First-principles data

## InGa3Te3S (P3m1), (0001) in-plane biaxial strain of +2%
PET-OMAD-S+D3(BJ) (machine-learned potential) results
lowest ω_opt(Γ) (< 0 if imaginary): 23.58 cm^-1

## Ga2BAlN3As (Pm)
LAK results
remark: doubtful: it includes the strain energy of another functional's geometry
E_form: -0.62 eV per atom